Simulation summary

r2SCAN meta-GGA gives orthorhombic Mn2GeTe4 (space group Pnma) a volume of 29 Å³/atom.